* bond-breaking step HCOOH* → COOH* + hydrogen adatom on molybdenum (321) with a preadsorbed (CH3)3CN density of 3.0 nm⁻², lateral cell area: 1.67 nm²: optB88-vdW//rev-vdW-DF2 (remark: not checked against measurements; the layer rearranges into a lower form than its reference; the layer has a lower arrangement that the search missed; the search may have missed a lower arrangement of the layer) ΔEr (each adsorbed species calculated separately) -0.69 eV
* ordered Hf0.5Zr0.5O2 in Pc, nearest-neighbor Sr_Hf–Y_Hf pair, polar orthorhombic phase, Hf and Zr in alternate (001) planes, charge 0, spin 1/2, about C1 symmetry, nucleus: O with 2 Zr at 2.11 to 2.13 Å, 1 O at 2.30 Å and 1 Sr at 2.45 Å, with the most spin: DFT-HSE06 (remark: a lower, rearranged state exists) oxygen-17 hyperfine interaction tensor eigenvalue closest to zero 54.4 MHz, ¹⁷O A-tensor eigenvalue of intermediate magnitude 55.8 MHz, ¹⁷O HFC principal value Aii (greatest in magnitude) -265 MHz, core-polarization contribution to the ¹⁷O isotropic hyperfine coupling constant 91.7 MHz
* otherwise H-covered 3C-SiC(001)-2×1, reaction SiH2Cl2(g) → SiH2Cl* + Cl* (dissociative adsorption) at the two atoms of one dimer (bare Si and bare Si), lateral cell area of 1.52 nm²: RPBE//r2SCAN+rVV10 (remark: not checked against measurements) adsorption energy of the reactant before it reacts (negative values mean binding) 0.26 eV, E(product) − E(separated reactants) -1.82 eV
* aqueous oxidation of the Si-H bond of Si(SiH3)(OH)2-H (a cluster model of silicon) by H2O2 with F⁻, multi-step oxidation pathway, 3 extra explicit waters, 1 mol L⁻¹ pre-associated etchant: ωB97M-V/SMD//B3LYP-D4 (remark: this method missed its lab check; probably too high, as this functional overestimates saddles with a long O-O bond) ΔG‡(25 °C, largest rise from reactants or any earlier minimum) 102.5 kJ/mol, log10(k_Eyring/s⁻¹) per bond at 25 °C with 1 mol/L pre-associated etchant -5.2
* ordered Ga0.25Al0.75P in P-43m, Br_P defect, chemically ordered alloy: DFT-r2SCAN number of unpaired electrons in the +2 charge state 0.0, number of unpaired electrons in the +1 charge state 1, number of unpaired electrons in the 0 charge state 0.0
* α-quartz SiO2, nearest-neighbor C_Si–Cu_i pair, defect charge 0, C1 point symmetry: HSE06 at r2SCAN's lattice ⟨d(C–O)⟩ over 2 O neighbors of the defect C 1.279 angstrom
* α-In2Se3-type AlGaSe3 monolayer ordered Se-Al-Se-Ga-Se upward, relaxed from a polar starting structure with the fourfold-coordinated metal at the bottom and the sixfold-coordinated one on top: r2SCAN+rVV10 (remark: another form is lower than the polar one) a-axis lattice constant 3.772 angstrom
* Zr atom occupying an Ru site in amorphous Ru50Zr50, site-averaged: DFT-r2SCAN (remark: not checked against measurements; a learned potential made the glass; only 2 sites gave a value; sites were chosen for an easy hop of the host's atom) dopant–vacancy pair binding energy, adjacent Ru vacancy, positive if attractive -0.31 eV
* isolated magnesium adatom on an unsupported 2H-MoSe2 monolayer: dielectric-dependent range-separated hybrid r2SCAN (remark: such values missed their lab check) (2+/+) CTL above the VBM -0.19 eV, (2+/+) CTL below the CBM 2.62 eV, Fermi-level position of the +2/+1 charge-state transition, with the vacuum level as zero -6.17 eV, (+/0) CTL above the VBM 1.36 eV, (+/0) CTL below the CBM 1.08 eV, Fermi-level position of the +1/0 charge-state transition, with the vacuum level as zero -4.63 eV
* cubic BP, Nb_B defect: DD-RSH-CAM dNN(Nb–P) at q = +2 2.24 angstrom, distance of the Nb atom from the lattice site, charge +2 0.87 angstrom, dNN(Nb–P) at q = +1 2.24 angstrom, distance of the Nb atom from the lattice site, charge +1 0.98 angstrom, dNN(Nb–P) at q = 0 2.25 angstrom, distance of the Nb atom from the lattice site, charge 0 0.19 angstrom
* vacant oxygen site near the boundary between the HfO2 overlayer and indium-terminated InP(001), 2.1 Å into the amorphous HfO2 from interface 1, the upper cation-terminated (001) face of InP against HfO2, at a site bonded to 3 Hf, Fermi level at the VBM of InP, against O2 molecules: HISS (remark: one site in one model; not checked against measurements) defect formation energy in charge state +1 3.50 eV
* the gas-phase oxidative addition Co(CO)2(NO) + HBr → CoHBr(CO)2(NO): ωB97X-D3(BJ) (remark: spin-contaminated) ΔS‡ (298 K, 1 bar, singlet path, vs. separated reactants) -144.7 J/(mol K), zero-point energy correction to the activation enthalpy from separated reactants (singlet pathway) 2.7 kJ/mol
* Pca2_1 HfO2 (001) slab in vacuum (6 cation layers), polar direction [001], H2O taken up on top and bottom (1 each per 26 Å² cell), faces identified by the polarization of the freshly cut slab: one-shot HSE06 on r2SCAN+rVV10 orbitals and geometries (remark: not checked against measurements; the film left that phase as it relaxed, and what it became depends on the search) surface excess energy per unit area relative to the parent crystal and gaseous H2O at 0 K, averaged over both sides 0.415 J m-2, total energy referenced to the bulk monoclinic (P21/c) crystal and isolated H2O molecules at T = 0 K 185.1 meV per cation
* otherwise adsorbate-free InSb(110) surface, reaction C2H5* + H* → C2H6(g) (recombinative desorption) at two top atoms that face each other across a trough (In-C2H5 and Sb-H), lateral cell area of 1.80 nm²: r2SCAN+rVV10 (remark: this method missed its lab check on barriers) ΔE‡ 0.77 eV, activation energy of the reverse reaction starting from the adsorbed products 2.08 eV
* Ni(CO)4* → Ni(CO)3* + CO* on H-precovered, Si-terminated NiSi2(111) (5.2 H/nm²), lateral cell area: 1.15 nm²: rev-vdW-DF2 (remark: this method missed its lab check on clean surfaces' barriers; any barrier to entering the layer is left out) transition-state energy referenced to the vapor-phase reactant 0.00 eV
* bare hexagonal La2O3(0001) surface, F atom (bonded to 3 La of the surface) of reacted SF6 (split into F4S (on La) and 2 × F (on La)), adsorbate coverage of 0.83 per nm²: r2SCAN on r2SCAN+rVV10 geometries (remark: other products may be lower) net Bader charge of the fluorine atom in the ground state -0.81 e
* amorphous In-Ga-Zn-O (In:Ga:Zn = 3:1:2), O atom (bonded to 2 In and 1 Ga; 2.56 Å from the defect) at an O vacancy holding two H (charge +2; as one H on metal and a hydroxyl; the missing O was bonded to 4 In; nearest metals In at 2.1 Å, In at 2.3 Å, In at 2.3 Å, In at 2.6 Å and Ga at 3.5 Å): LAK on r2SCAN geometries (remark: such values missed their lab check; a learned potential made the glass) ¹⁷O NMR quadrupolar coupling parameter C_Q 4.89 MHz
* amorphous In-Zn oxide (In:Zn = 2:1), O atom (of a hydroxyl; neighbours Zn at 1.98 Å (which has 5 O), Zn at 2.19 Å (5 O), In at 2.28 Å (4 O); H at 0.976 Å; 0.98 Å from the defect) at interstitial H (charge -1; as a hydroxyl; nearest metals Zn at 2.5 Å, Zn at 2.7 Å, In at 2.7 Å, In at 3.0 Å and In at 3.0 Å): HSE06 ΔSCF on r2SCAN geometries (remark: a learned potential made the glass; the structure isn't a minimum in HSE06; it may ionize in a larger cell; metals trap two of the electrons, and in HSE06 such forms are almost never as stable as charge +1; includes a lasting rearrangement of the glass; without the cell's charged background, about 0.2 eV higher per unit of positive charge) O 1s core-level binding energy shift relative to the O average in the defect-free film 0.82 eV
* rock-salt PbSe in Fm-3m, H_i defect: r2SCAN+rVV10 with HSE06 band edges (remark: a charge may not be stable; spin-orbit coupling matters here, and is left out; this method missed its lab check) (+/-) CTL above the VBM 0.61 eV, (+/-) CTL below the CBM 0.11 eV
* H abstraction from adsorbed AlH(N(CH3)2) to give adsorbed Al(N(CH3)2) and adsorbed H on the Al-terminated Ni2Al3(10-11) surface: harmonic transition-state theory on rev-vdW-DF2 (remark: this method missed its lab check on barriers; an earlier saddle may be higher) log10 of the rate constant of the forward reaction in s⁻¹ at 200 °C 7.8, log10 of the rate constant of the forward reaction in s⁻¹ at 300 °C 8.7, log10 of the rate constant of the forward reaction in s⁻¹ at 400 °C 9.4, log10 of the site-normalized backward rate constant in s⁻¹ at unit coverages, 300 °C 9.4
* (100) surface of δ-ZnCl2, reaction Zn* + 2 Cl* + PEt3(g) → Zn vacancy + ZnCl2(PEt3)(g) at a top Zn atom (originally bonded to 4 Cl), A = 1.82 nm² per surface cell: RPBE//r2SCAN+rVV10 (remark: not checked against measurements) overall ΔE per removed atom 0.38 eV
* wurtzite-phase Al0.86B0.14N (0001) layer between two grounded Si-terminated CoSi2 (111) contacts, 8 cation monolayers, zigzag cation ordering, C1 (fluorite) CoSi2 electrodes strained to the film's in-plane lattice, abrupt single-domain: RPBE on r2SCAN+rVV10 geometries (remark: the same calculation in HSE06 missed its lab check; the electrode is strained by up to 7.1%; an electrode reconstructed) electron barrier height for polarization directed away from the interface 2.37 eV, electron Schottky barrier height with polarization pointing toward the interface 2.64 eV, hole injection barrier at the electrode from which the polarization points away 2.21 eV, hole Schottky barrier height with polarization pointing toward the interface 1.94 eV
* C in Fd-3m, Ge on C's site next to a vacancy of C, charge +1, spin 1/2, about C2h symmetry, nucleus: C with 4 C at 1.53 to 1.56 Å, 1.53 Å from the atom with the most spin, mean of 2 alike: DFT-HSE06 principal ¹³C hyperfine coupling constant of smallest magnitude -6.52 MHz, principal ¹³C hyperfine coupling constant of intermediate magnitude -8.50 MHz, ¹³C hyperfine principal value Azz (largest in magnitude) -9.20 MHz, core polarisation term of the ¹³C isotropic HFCC 0.48 MHz
* diamond-cubic Ge in Fd-3m, Au_Ge defect, at the measured lattice, charge -2, spin 1/2, about Cs symmetry, nucleus: Au with 4 Ge at 2.42 to 2.45 Å, part of the defect, 2.45 Å from the atom with the most spin: DFT-HSE06 (remark: transition-metal guests' couplings missed their lab check; sensitive to the k-mesh; rough, as it's sensitive to the k-mesh; the orbital term is left out, and may be large) A_iso(¹⁹⁷Au) -23.9 MHz, b(¹⁹⁷Au) (A∥ = A_iso + 2b) 14.9 MHz